Simulation summary

## rhombohedral LiYOSe (#160)
GGA-PBEsol results
remark: without LO-TO splitting
top optical phonon: 381 cm-1